Simulation summary

| Compound | Space group | Case | Theory | Remark | Result | experiment |
|---|---|---|---|---|---|---|
| ZrPt$_{2}$Se$_{3}$Te$_{3}$ | - | sheet | LDA | doubtful: the average over energy may be far from the value at the Fermi level itself, and can even change the other way | DOS within ~0.4 eV of E$_{F}$ 0.244 states/eV per atom | - |
| SiC$_{4}$ | R3m | point defect N$_{C}$ (site 8 of 8), substitution level 1/32 | PBE | doubtful | net spin magnetic moment per cell 0.125 Bohr magnetons; largest local magnetic moment (spin contribution) 0.005 Bohr magnetons | - |
| Ga2AlSb3 | P3m1 | (11-20) surface, 8.8 Å film | PBE | - | surface energy γ 0.47 J/m2 | - |
| rock-salt LaAs | - | point defect Va$_{La}^{0}$, 32-atom supercell, La-rich conditions | r2SCAN | - | formation enthalpy 7.34 eV | - |
| CeCo2Si2 | I4/mmm | Ba_Ce, 1 out of 5 | PBEsol | - | a-axis length 3.901 Å; c lattice constant 9.915 Å; mean dopant–neighbour distance over the 16 closest atoms 3.131 Å; volume change per atom 2.962 % | - |
| BeCdZnSe$_{3}$ (11-20) surface | P3m1 | 5.9 Å thick film | PBEsol | - | surface energy γ 0.35 J/m2 | - |
| ordered Mg$_{0.5}$Zn$_{0.5}$Sn$_{0.5}$Ge$_{0.5}$O$_{3}$ | R3 | - | rigid-ion Morse (force field) | - | bulk modulus 161 GPa | - |
| AgCuCl2 | P3m1 | (11-20) surface, 3.9 Å film | PBEsol | doubtful: it includes the strain energy of another functional's geometry | surface energy γ 0.09 J/m2 | - |
| LaIr$_{2}$Si$_{2}$ (100) surface | P4/nmm | 6.3 Å thick film | PBEsol | - | mean nearest-neighbour (NN) spacing 2.517 Å; slab thickness between the outermost nuclei 4.339 Å; minimum distance between any two atoms 2.338 Å | - |
| covellite CuS | P63/mmc | - | PBEsol | - | a-axis length 3.743 Å; c lattice constant 16.18 Å | a = 3.8, c = 16.43 Å |
| WReO$_{6}$ | P4/mmm | - | PBE | - | a-axis length 3.807 Å; c lattice constant 7.616 Å | - |
| MnPtNi$_{6}$ | P4/mmm | - | PBEsol | - | net magnetic moment μ 0.81 μB/atom | - |
| Ca$_{2}$ZnN$_{2}$ (100) surface | I4/mmm | 8.9 Å thick film | r2SCAN | doubtful: it includes the strain energy of another functional's geometry | surface energy γ 1.54 J/m2 | - |
| NaCd | Pmmn | (010) surface, 5.2 Å film | PET-OMAD-S (machine-learned potential) | - | surface energy γ 0.32 J/m2 | - |
| CdHfO$_{3}$ | R3c | point defect Va$_{O}^{0}$, supercell size: 70 atoms, reference: pure elements | PBEsol | - | formation enthalpy 4.61 eV | - |
| AgFeAs | P4/nmm | - | MACE-MPA-0 (machine-learned potential) | - | average volume per atom 15.4 Å3/atom | - |